Task: estimate the r²SCAN result for Rh7Pt5 in C2/m.
Answer: average Bader charge of Rh 0.15 e and average Bader charge of Pt -0.22 e

Task: estimate the r²SCAN result for GdPd2Ge in Pnma.
Answer: average Bader charge of Gd 1.63 e, average Bader charge of Pd -0.73 e and average Bader charge of Ge -0.16 e